DFT results

At the r2SCAN+rVV10//rev-vdW-DF2 level, the reaction MoH2Cp2* → MoH2(cyclo[CCHCHCHCH])(Cp)* + H* on Mo(110) (remark: the same calculation in rev-vdW-DF2 missed its lab check; it probably has a faster way to split) shows an energy of the activated complex relative to the reactant in the gas phase of -4.05 eV. At the RPBE//rev-vdW-DF2 level, the reaction Ni(iPr-amd)2* → Ni(CH3CH(CH3)NC(CH3)NC(CH3)CH3)(iPr-amd)* + H* on Al/Ni-terminated NiAl(110) precovered with 8.5 H per nm² (1.64 nm² cell, iPr-amd: N,N'-diisopropylacetamidinate) (remark: the barrier may be far too high, as the path may not begin at the reactant's lowest pose; the surface itself rearranges; any barrier to entering the layer is left out) shows an energy of the activated complex relative to the reactant in the gas phase of 2.21 eV.